Computed values

Formula; Symmetry; Case; expt.; Functional; Calculated band-gap energy [eV]
BaZrO3 (BZO); No. 167; (11-20) slab, film thickness 5.9 Å; bulk BaZrO3 (cubic perovskite, Pm-3m): band gap = 5.3 eV; hybrid DFT (HSE06); 4.71